DFT results

At the r2SCAN meta-GGA level, a sheet of Mg2MnI6 (space group P-31m) (1 layer) shows a largest spin moment on one atom of 4.634 μB.

At the HSE06 hybrid DFT level, Sr3TiRuO7 (space group I4mm) shows a largest spin moment on one atom of 1.262 μB.

At the vdW-DF2 level, a two-dimensional crystal of Tl$_2$ReBr$_6$ (space group C2/m) (thickness 1 layer) (remark: not the ground state) shows a largest spin moment on one atom of 2.277 μB.

According to WC, Rb$_2$NiCl$_5$ (space group I4mm) has a largest spin moment on one atom of 0.648 μB.

At the r2SCAN meta-GGA level, a substitutional vanadium impurity at the Hf site in Ba$_2$HfO$_4$ (space group I4/mmm) (1 of 5 replaced) shows a largest spin moment on one atom of 0.972 μB.

According to r²SCAN+rVV10, the point defect Ru$_{\mathrm{Ta}}$ in ditantalum pentoxide (Ta$_2$O$_5$) (space group Cmmm) (1 of 8 replaced) (remark: doubtful: differences from other cells or methods may come from unequal k-meshes, smearings or other settings) has a largest spin moment on one atom of 1.629 μB.

According to MS-PBEl, UPO$_4$Cl (space group Cmcm) has a largest spin moment on one atom of 1.991 μB.

At the HSE06 hybrid DFT level, In$_2$TiFCl$_4$ (space group P4/mmm) shows a largest spin moment on one atom of 0.870 μB.

At the HSE06 hybrid DFT level, the point defect Mo$_{\mathrm{Fe}}$ (next to 3 Fe and 5 Si) in Fe$_{11}$Si$_5$ (space group Pm$\bar{3}$m) (1 of 22 replaced) shows a largest spin moment on one atom of 3.126 μB.

According to DFT (PBEsol), a (001) slab of CaMnF$_6$ (space group Fm$\bar{3}$m) (12.1 Å slab) has a largest spin moment on one atom of 2.662 μB.

At the r2SCAN meta-GGA level, AgCoF$_4$ (space group Cmmm) (remark: not the ground state) shows a largest spin moment on one atom of 3.082 μB.

At the r2SCAN meta-GGA level, a (11$\bar{2}$0) slab of CsScMnBr$_6$ (space group P312) (3.4 Å slab) shows a largest spin moment on one atom of 4.441 μB.

At the DFT (PBEsol) level, Ge substituting for O (site 4 of 5) in monoclinic InVO4 (space group C2/m) (1 in 16) (remark: doubtful: two programs disagree under PBEsol) shows a largest spin moment on one atom of 0.658 μB.

According to HISS, NaMnSi$_2$O$_6$ (space group C2/c) has a largest spin moment on one atom of 3.509 μB.

According to HSE06 hybrid DFT, the point defect v$_{\mathrm{Zr}}$ (q = 0) in a sheet of HfZrS$_2$Te$_2$ (36-atom host supercell) has a largest spin moment on one atom of 0.566 μB.

At the HSE06 hybrid DFT level, a (100) slab of SrV$_3$O$_8$ (space group C2/m) (8.6 Å slab) shows a largest spin moment on one atom of 0.642 μB.

At the DFT-LDA level, CuRhF$_6$ (space group R$\bar{3}$) shows a largest spin moment on one atom of 0.764 μB.

At the r²SCAN+D3(BJ) level, a two-dimensional crystal of CuV$_2$F$_{12}$ (space group P$\bar{1}$) (thickness 1 layer) shows a largest spin moment on one atom of 0.795 μB.

At the HSE06+D3(BJ) level, a two-dimensional crystal of VPt$_3$S$_2$Se$_6$ (space group Pm) (thickness 1 layer) shows a largest spin moment on one atom of 1.329 μB.

According to r²SCAN+SOC, a (311) slab of molybdenum(IV) oxide (MoO$_2$) (space group Fm$\bar{3}$m) (8.9 Å slab) has a largest spin moment on one atom of 1.833 μB and a largest orbital moment on one atom, in size of 0.074 μB.

According to DFT-LDA, CaCr$_2$Se$_4$ (space group P2/m) has a largest spin moment on one atom of 3.287 μB.

According to r²SCAN+rVV10, Mn$_2$VPO$_7$ (space group Cm) has a largest spin moment on one atom of 4.190 μB.

According to HISS, MnBiS2Br (space group C2/m) (remark: not the ground state) has a largest spin moment on one atom of 4.660 μB.

According to v2-sregTM, a (001) slab of VNbO$_4$ (space group P2/c) (7.5 Å slab) has a largest spin moment on one atom of 1.765 μB.

At the HISS level, K2TiNbO6 (space group P4mm) shows a largest spin moment on one atom of 0.550 μB.

At the HSE06 hybrid DFT level, the point defect F$_{\mathrm{O}}$ (site 1 of 3) in keatite (silicon(IV) oxide) (1 of 24 replaced) (remark: doubtful: differences from other cells or methods may come from unequal k-meshes, smearings or other settings) shows a largest spin moment on one atom of 0.137 μB.

At the PBEsol+D3(BJ)+U level, α-CuI$_2$O$_6$ shows a largest spin moment on one atom of 0.688 μB.

According to LDA+U, trisodium hexafluoroferrate (Na$_3$FeF$_6$) (space group P2$_1$/c) has a largest spin moment on one atom of 4.230 μB.

At the r²SCAN-L level, cubic perovskite rubidium nickel trifluoride shows a largest spin moment on one atom of 1.657 μB.

At the mBJ level, SrCuF$_4$ (space group I4/mcm) shows a largest spin moment on one atom of 0.850 μB.

According to rev-vdW-DF2, a sheet of FeMoO4Cl (space group P4/nmm) (1 layer) (remark: not the ground state) has a largest spin moment on one atom of 3.846 μB.

At the PBE0-1/3 level, the point defect Te$_{\mathrm{Cd}}$ (q = 0) in CdHg$_3$Se$_3$Te (space group R3m) (32-atom host supercell) shows a largest spin moment on one atom of 0.001 μB.